Computed values

Calculations on TaWN2 in P3m1 (+2% uniaxial strain along [0001], other dimensions held) with DFT-PBE yield a DOS within ~0.2 eV of EF of 0.827 states/eV per atom, an average vF of 2.510 10⁵ m/s, an energy relative to the unstrained structure of 8.250 meV per atom and a uniaxial normal stress (compression negative) of 10.33 GPa.
Calculations on Ir2Cu in I4/mcm (+1% biaxial strain in the (001) plane) with DFT-PBEsol yield a DOS within ~0.2 eV of EF of 1.331 states/eV per atom, an energy relative to the unstrained structure of 2.439 meV per atom and an average in-plane normal stress (+ tensile, − compressive) of 3.611 GPa.
With GFN1-xTB (tight binding), we obtain for Si2CGe in Cm, monoclinic (-1.5% biaxial strain parallel to (001), zero out-of-plane strain) a DOS within ~0.2 eV of EF of 0.348 states/eV per atom, an energy relative to the unstrained structure of 5.270 meV per atom and an average in-plane normal stress (+ tensile, − compressive) of -3.144 GPa.
With DFT-PBEsol, we obtain for W2PtGa5 in P4/mmm, tetragonal a DOS within ~0.2 eV of EF of 0.540 states/eV per atom.
With DFT-PBEsol, we obtain for NaGe3 in Pm-3m, cubic (remark: doubtful: the k-mesh, or the interpolation on it, may be too coarse) a DOS within ~0.2 eV of EF of 0.377 states/eV per atom.
Calculations on IrCuAl4 in Cmmm with DFT-PBEsol yield a DOS within ~0.2 eV of EF of 0.374 states/eV per atom.
Calculations on TaNb in Cmmm with DFT (LDA) yield a DOS within ~0.2 eV of EF of 1.353 states/eV per atom and an average vF of 5.572 10⁵ m/s.
With DFT-PBEsol, we obtain for RbBi2 in Fd-3m (on the lattice of CsBi2) (remark: doubtful: the k-mesh, or the interpolation on it, may be too coarse) a DOS within ~0.2 eV of EF of 0.656 states/eV per atom.
Calculations on TiZrC2 in P63mc, hexagonal with DFT-PBE (remark: doubtful) yield a DOS within ~0.2 eV of EF of 0.073 states/eV per atom.
With rev-vdW-DF2, we obtain for Li2MgTl in Fm-3m, cubic a DOS within ~0.2 eV of EF of 0.319 states/eV per atom and an average vF of 10.04 10⁵ m/s.
With GFN1-xTB (tight binding), we obtain for B4N2AsP in P1, triclinic (+2% axial strain in the [001] direction) a DOS within ~0.2 eV of EF of 0.217 states/eV per atom, an energy relative to the unstrained structure of 2.283 meV per atom and a uniaxial normal stress (compression negative) of 3.700 GPa.
Calculations on WMoCSi in P3m1 with DFT-PBEsol yield a DOS within ~0.2 eV of EF of 0.352 states/eV per atom, an average vF of 4.358 10⁵ m/s, a GH of 171.1 GPa, a VRH Young's modulus of 428.2 GPa, an elastic modulus C11 of 446.4 GPa and an elastic modulus C12 of 179.8 GPa.